First-principles data

beta-Si3N4, complex of a substitutional oxygen impurity at the nitrogen site and a substitutional germanium impurity at the silicon site, q = +1, N site (3 × Si, 1.73 Å) / r²SCAN / mean QTAIM charge q(N) of 2 atoms 3.1 Å from the centre of the defect -2.33 e / mean QTAIM charge q(N) of 2 atoms 3.5 Å from the centre of the defect -2.33 e / Bader partial charge q on one nitrogen atom lying 3.6 Å from the defect center -2.33 e